Simulation summary

| formula | space group | case | theory | remark | density of electronic states g(E) within roughly 0.2 eV on either side of the Fermi level [states/eV per atom] |
|---|---|---|---|---|---|
| InTe | P63/mmc | (10-10) surface, 11.2 Å film | DFT-PBE | doubtful | 0.374 |
| MgHg2(110) slab | I4/mmm, tetragonal | 13.8 Å thick film | DFT-PBE | - | 0.345 |
| rock-salt hafnium nitride(110) slab | - | 9.5 Å thick film | DFT (LDA) | - | 0.429 |
| HfNbSe4 | P2/m, monoclinic | free-standing 2D crystal, 2 ML | PBE+D3(BJ) | doubtful | 0.459 |
| lanthanum aluminum germanide (LaAlGe) | - | slab model of the (110) surface, thickness ≈ 8 Å, Ga substituted for the outermost Al | DFT (r2SCAN) | - | 0.444 |
| rock-salt titanium nitride(001) slab | - | 16.8 Å thick film | DFT-PBEsol | - | 0.410 |
| nickel trialuminide (NiAl3) | R-3m, rhombohedral | (11-20) face, 4.2 Å thick film | DFT-PBEsol | - | 0.630 |
| B11 TiAg(100) slab | P4/nmm, tetragonal | 10.1 Å thick film | DFT-PBEsol | - | 0.791 |